{"compound": "magnesium-doped ZrO2, antipolar orthorhombic phase (Pbca), 9.38% of cation sites doped, 4.69% of oxygen sites vacant as compensation", "system": "fully relaxed Zr29Mg3O61 supercell, one special quasi-random structure", "method": "DFT-PBEsol", "remark": "not checked against measurements", "shortest edge of the pseudocubic cell [Å]": 5.047, "middle edge of the pseudocubic cell [Å]": 5.104, "longest edge of the pseudocubic cell [Å]": 5.169}
{"compound": "tetragonal (P42/nmc) ZrO2 co-doped with Y on 12.5% and Ti on 6.25% of the cation sites, with compensating vacancies on 3.12% of the O sites", "system": "fully relaxed Zr26Y4Ti2O62 supercell, one special quasi-random structure", "method": "DFT-HSE06", "remark": "not checked against measurements; the tetragonal cell is distorted, and is tetragonal only on average", "shortest edge of the pseudocubic cell [Å]": 5.092, "middle edge of the pseudocubic cell [Å]": 5.118, "longest edge of the pseudocubic cell [Å]": 5.152}
{"compound": "Y-doped tetragonal (P42/nmc) ZrO2 with Y on 6.25% of cation sites and compensating vacancies on 1.56% of O sites", "system": "epitaxially strained to the (001) plane of the polar phase at +1% biaxial strain, in its own lowest-energy orientation, single Zr30Y2O63 SQS", "method": "DFT-r2SCAN", "remark": "not checked against measurements; the tetragonal cell has distorted in this method", "shortest edge of the pseudocubic cell [Å]": 5.132, "middle edge of the pseudocubic cell [Å]": 5.138, "longest edge of the pseudocubic cell [Å]": 5.349}
{"compound": "Sn-doped m-Hf0.5Zr0.5O2 (P21/c), 6.25 cat% Sn", "system": "fully relaxed Hf15Zr15Sn2O64 supercell, one special quasi-random structure", "method": "DFT (LDA)", "remark": "not checked against measurements", "shortest edge of the pseudocubic cell [Å]": 5.067, "middle edge of the pseudocubic cell [Å]": 5.157, "longest edge of the pseudocubic cell [Å]": 5.234}
{"compound": "Ga-doped monoclinic ZrO2 (P21/c) with Ga on 12.5% of cation sites and charge-compensating vacancies on 3.12% of O sites", "system": "epitaxially strained to the (001) plane of the polar phase at -2% biaxial strain, in its own lowest-energy orientation, single Zr28Ga4O62 SQS", "method": "r2SCAN+rVV10", "remark": "not checked against measurements", "shortest edge of the pseudocubic cell [Å]": 4.942, "middle edge of the pseudocubic cell [Å]": 5.157, "longest edge of the pseudocubic cell [Å]": 5.308}
{"compound": "scandium and tungsten co-doped Hf0.5Zr0.5O2, monoclinic P21/c polymorph, 6.25% and 3.12% of cation sites respectively", "system": "fully relaxed Zr15Hf14Sc2WO64 supercell, one special quasi-random structure", "method": "r2SCAN+rVV10", "remark": "not checked against measurements", "shortest edge of the pseudocubic cell [Å]": 5.101, "middle edge of the pseudocubic cell [Å]": 5.198, "longest edge of the pseudocubic cell [Å]": 5.268}
{"compound": "P42/nmc-phase HfO2 with 12.5% Mo cation substitution compensated by vacancies on 6.25% of the cation sites", "system": "fully relaxed Hf26Mo4O64 supercell, one special quasi-random structure", "method": "DFT (LDA)", "remark": "not checked against measurements; the tetragonal cell is distorted, and is tetragonal only on average", "shortest edge of the pseudocubic cell [Å]": 4.990, "middle edge of the pseudocubic cell [Å]": 5.019, "longest edge of the pseudocubic cell [Å]": 5.156}
{"compound": "Al-doped monoclinic HfO2 (P21/c) with Al on 6.25% of cation sites and charge-compensating vacancies on 1.56% of O sites", "system": "epitaxially strained to the (111) plane of the polar phase at +2% biaxial strain, in its own lowest-energy orientation, single Hf30Al2O63 SQS", "method": "DFT-PBEsol", "remark": "not checked against measurements", "shortest edge of the pseudocubic cell [Å]": 4.924, "middle edge of the pseudocubic cell [Å]": 5.093, "longest edge of the pseudocubic cell [Å]": 5.261}
{"compound": "tetragonal (P42/nmc) Hf0.5Zr0.5O2 co-doped with Al on 6.25% and Ga on 6.25% of the cation sites, with compensating vacancies on 3.12% of the O sites", "system": "fully relaxed Hf14Zr14Al2Ga2O62 supercell, one special quasi-random structure", "method": "DFT-PBEsol", "remark": "not checked against measurements; the tetragonal cell is distorted, and is tetragonal only on average", "shortest edge of the pseudocubic cell [Å]": 5.032, "middle edge of the pseudocubic cell [Å]": 5.074, "longest edge of the pseudocubic cell [Å]": 5.193}
{"compound": "polar orthorhombic (Pca21) ZrO2 with Al on 6.25% of the cation sites and compensating vacancies on 1.56% of the O sites", "system": "epitaxially strained to the (001) plane of the polar phase at +3% biaxial strain, in its own lowest-energy orientation, single Zr30Al2O63 SQS", "method": "DFT-PBEsol", "remark": "not checked against measurements", "shortest edge of the pseudocubic cell [Å]": 4.940, "middle edge of the pseudocubic cell [Å]": 5.184, "longest edge of the pseudocubic cell [Å]": 5.398}
{"compound": "aluminum and tantalum co-doped Hf0.5Zr0.5O2, monoclinic P21/c polymorph, 6.25% and 6.25% of cation sites respectively", "system": "epitaxially strained to the (001) plane of the polar phase at -2% biaxial strain, in its own lowest-energy orientation, single Hf14Zr14Al2Ta2O64 SQS", "method": "DFT (LDA)", "remark": "not checked against measurements", "shortest edge of the pseudocubic cell [Å]": 4.859, "middle edge of the pseudocubic cell [Å]": 5.089, "longest edge of the pseudocubic cell [Å]": 5.282}
{"compound": "P21/c-phase Hf0.5Zr0.5O2 with 6.25% of cation sites Y, 6.25% of cation sites Ga and 3.12% of O sites vacant to compensate charge", "system": "fully relaxed Hf14Zr14Y2Ga2O62 supercell, one special quasi-random structure", "method": "DFT-r2SCAN", "remark": "not checked against measurements", "shortest edge of the pseudocubic cell [Å]": 5.153, "middle edge of the pseudocubic cell [Å]": 5.186, "longest edge of the pseudocubic cell [Å]": 5.320}
{"compound": "Be-doped tetragonal (P42/nmc) Hf0.5Zr0.5O2 with Be on 3.12% of cation sites and compensating vacancies on 1.56% of O sites", "system": "epitaxially strained to the (001) plane of the polar phase at -2% biaxial strain, in its own lowest-energy orientation, single Zr16Hf15BeO63 SQS", "method": "DFT-PBEsol", "remark": "not checked against measurements", "shortest edge of the pseudocubic cell [Å]": 4.932, "middle edge of the pseudocubic cell [Å]": 5.103, "longest edge of the pseudocubic cell [Å]": 5.132}
{"compound": "monoclinic (P21/c) ZrO2 with Ga on 12.5% of the cation sites and F on 6.25% of the anion sites", "system": "stress-free, one quasi-random Zr28Ga4O60F4 cell", "method": "DFT-r2SCAN", "remark": "not checked against measurements", "shortest edge of the pseudocubic cell [Å]": 5.134, "middle edge of the pseudocubic cell [Å]": 5.153, "longest edge of the pseudocubic cell [Å]": 5.366}
{"compound": "tetragonal (P42/nmc) ZrO2 doped with 12.5 at.% Ti (cation basis)", "system": "epitaxially strained to the (001) plane of the polar phase at 0% biaxial strain, in its own lowest-energy orientation, single Zr28Ti4O64 SQS", "method": "DFT (LDA)", "remark": "not checked against measurements", "shortest edge of the pseudocubic cell [Å]": 4.971, "middle edge of the pseudocubic cell [Å]": 5.020, "longest edge of the pseudocubic cell [Å]": 5.186}
{"compound": "tetragonal (P42/nmc) Hf0.5Zr0.5O2 with Ge on 6.25% of the cation sites", "system": "clamped to the polar phase's (001) plane at 0% biaxial strain, in its own lowest orientation, one quasi-random Hf15Zr15Ge2O64 cell", "method": "DFT (LDA)", "remark": "not checked against measurements; the tetragonal cell is distorted, and is tetragonal only on average", "shortest edge of the pseudocubic cell [Å]": 4.977, "middle edge of the pseudocubic cell [Å]": 5.013, "longest edge of the pseudocubic cell [Å]": 5.214}
{"compound": "La-doped tetragonal (P42/nmc) Hf0.5Zr0.5O2 with La on 6.25% of cation sites and compensating vacancies on 1.56% of O sites", "system": "epitaxially strained to the (111) plane of the polar phase at -3% biaxial strain, in its own lowest-energy orientation, single Hf15Zr15La2O63 SQS", "method": "DFT-r2SCAN", "remark": "not checked against measurements; the tetragonal cell is distorted, and is tetragonal only on average", "shortest edge of the pseudocubic cell [Å]": 5.155, "middle edge of the pseudocubic cell [Å]": 5.159, "longest edge of the pseudocubic cell [Å]": 5.392}
{"compound": "monoclinic (P21/c) HfO2 with Nb on 12.5% of the cation sites and N on 6.25% of the anion sites", "system": "stress-free, one quasi-random Hf28Nb4O60N4 cell", "method": "DFT-HSE06", "remark": "not checked against measurements", "shortest edge of the pseudocubic cell [Å]": 5.104, "middle edge of the pseudocubic cell [Å]": 5.153, "longest edge of the pseudocubic cell [Å]": 5.293}
{"compound": "antipolar orthorhombic ZrO2 (Pbca) with 6.25 cat.% Y, 6.25 cat.% Sc and charge-compensating oxygen vacancies (3.12% of O sites)", "system": "fully relaxed Zr28Y2Sc2O62 supercell, one special quasi-random structure", "method": "DFT-PBEsol", "remark": "not checked against measurements", "shortest edge of the pseudocubic cell [Å]": 5.061, "middle edge of the pseudocubic cell [Å]": 5.099, "longest edge of the pseudocubic cell [Å]": 5.229}
{"compound": "Y-doped tetragonal (P42/nmc) HfO2 with Y on 6.25% of cation sites and compensating vacancies on 1.56% of O sites", "system": "fully relaxed Hf30Y2O63 supercell, one special quasi-random structure", "method": "DFT-r2SCAN", "remark": "the tetragonal cell has distorted in this method", "shortest edge of the pseudocubic cell [Å]": 5.093, "middle edge of the pseudocubic cell [Å]": 5.101, "longest edge of the pseudocubic cell [Å]": 5.177}
{"compound": "Ge-substituted Pca2₁ ZrO2, 6.25% of cation sites", "system": "epitaxially strained to the (111) plane of the polar phase at -2% biaxial strain, in its own lowest-energy orientation, single Zr30Ge2O64 SQS", "method": "DFT (LDA)", "remark": "not checked against measurements", "shortest edge of the pseudocubic cell [Å]": 4.963, "middle edge of the pseudocubic cell [Å]": 4.978, "longest edge of the pseudocubic cell [Å]": 5.192}
{"compound": "Co:HfO2 in the non-polar Pbcn phase, with Co on 6.25% of cation sites and compensating V_O on 3.12% of O sites", "system": "fully relaxed Hf30Co2O62 supercell, one special quasi-random structure", "method": "DFT-r2SCAN", "remark": "not checked against measurements", "shortest edge of the pseudocubic cell [Å]": 4.897, "middle edge of the pseudocubic cell [Å]": 5.227, "longest edge of the pseudocubic cell [Å]": 5.733}
{"compound": "monoclinic (P21/c) ZrO2 with Ti on 3.12% of the cation sites", "system": "stress-free, one quasi-random Zr31TiO64 cell", "method": "DFT-HSE06", "remark": "not checked against measurements", "shortest edge of the pseudocubic cell [Å]": 5.140, "middle edge of the pseudocubic cell [Å]": 5.186, "longest edge of the pseudocubic cell [Å]": 5.320}
{"compound": "Yb:HfO2 in the non-polar Pbcn phase, with Yb on 6.25% of cation sites and compensating V_O on 1.56% of O sites", "system": "fully relaxed Hf30Yb2O63 supercell, one special quasi-random structure", "method": "r2SCAN+rVV10", "remark": "not checked against measurements", "shortest edge of the pseudocubic cell [Å]": 4.966, "middle edge of the pseudocubic cell [Å]": 5.185, "longest edge of the pseudocubic cell [Å]": 5.618}
{"compound": "co-substituted antipolar Pbca-Hf0.5Zr0.5O2 with Nb at a cation fraction of 12.5% and N at an anion fraction of 6.25%", "system": "fully relaxed Hf14Zr14Nb4O60N4 supercell, one special quasi-random structure", "method": "r2SCAN+rVV10", "remark": "not checked against measurements", "shortest edge of the pseudocubic cell [Å]": 4.992, "middle edge of the pseudocubic cell [Å]": 5.059, "longest edge of the pseudocubic cell [Å]": 5.226}
{"compound": "m-Hf0.5Zr0.5O2 (P21/c)", "system": "epitaxially strained to the (101) plane of the polar phase at -2% biaxial strain, in its own lowest-energy orientation, single Hf16Zr16O64 SQS", "method": "DFT (LDA)", "remark": "not checked against measurements; the monoclinic phase is strongly distorted", "shortest edge of the pseudocubic cell [Å]": 4.897, "middle edge of the pseudocubic cell [Å]": 5.154, "longest edge of the pseudocubic cell [Å]": 5.414}
{"compound": "monoclinic (P21/c) HfO2 with Mn on 6.25% of the cation sites and compensating vacancies on 3.12% of the O sites", "system": "stress-free, one quasi-random Hf30Mn2O62 cell", "method": "r2SCAN+rVV10", "remark": "not checked against measurements", "shortest edge of the pseudocubic cell [Å]": 5.106, "middle edge of the pseudocubic cell [Å]": 5.151, "longest edge of the pseudocubic cell [Å]": 5.281}
{"compound": "antipolar orthorhombic (Pbca) ZrO2 with La on 6.25% of the cation sites, compensating vacancies on 1.56% of the O sites and uncompensated vacancies on 1.56% of the O sites", "system": "stress-free, one quasi-random Zr30La2O62 cell", "method": "DFT-PBEsol", "remark": "not checked against measurements", "shortest edge of the pseudocubic cell [Å]": 5.042, "middle edge of the pseudocubic cell [Å]": 5.110, "longest edge of the pseudocubic cell [Å]": 5.271}
{"compound": "aluminum and niobium co-doped ZrO2, monoclinic P21/c polymorph, 12.5% and 12.5% of cation sites respectively", "system": "fully relaxed Zr24Al4Nb4O64 supercell, one special quasi-random structure", "method": "DFT-HSE06", "remark": "not checked against measurements", "shortest edge of the pseudocubic cell [Å]": 5.076, "middle edge of the pseudocubic cell [Å]": 5.086, "longest edge of the pseudocubic cell [Å]": 5.319}
{"compound": "Ba-doped monoclinic HfO2 (P21/c) with Ba on 3.12% of cation sites and charge-compensating vacancies on 1.56% of O sites", "system": "epitaxially strained to the (111) plane of the polar phase at -1% biaxial strain, in its own lowest-energy orientation, single Hf31BaO63 SQS", "method": "DFT-PBEsol", "remark": "not checked against measurements", "shortest edge of the pseudocubic cell [Å]": 5.066, "middle edge of the pseudocubic cell [Å]": 5.147, "longest edge of the pseudocubic cell [Å]": 5.378}
{"compound": "monoclinic (P21/c) HfO2 with Sr on 3.12% of the cation sites and compensating vacancies on 1.56% of the O sites", "system": "clamped to the polar phase's (001) plane at -2% biaxial strain, in its own lowest orientation, one quasi-random Hf31SrO63 cell", "method": "r2SCAN+rVV10", "remark": "not checked against measurements", "shortest edge of the pseudocubic cell [Å]": 4.922, "middle edge of the pseudocubic cell [Å]": 5.138, "longest edge of the pseudocubic cell [Å]": 5.342}
{"compound": "monoclinic (P21/c) HfO2 with N on 3.12% of the anion sites and F on 3.12% of the anion sites", "system": "Hf32O60N2F2 periodic cell, no epitaxial constraint, relaxed lattice", "method": "r2SCAN+rVV10", "remark": "not checked against measurements", "shortest edge of the pseudocubic cell [Å]": 5.108, "middle edge of the pseudocubic cell [Å]": 5.178, "longest edge of the pseudocubic cell [Å]": 5.277}